Simulation summary

wurtzite AlN (space group P63mc), vacancy of N, charge +2, spin 1/2, about C3v symmetry, nucleus: Al with 3 N at 1.83 to 1.84 Å, with the most spin, mean of 3 alike; DD-PBE0 on HSE06 geometries (remark: the isotropic part lacks core polarization); ²⁷Al isotropic hyperfine coupling constant: 44.2 MHz; axial part b of the aluminum-27 hyperfine interaction (A∥ = A_iso + 2b): 11.6 MHz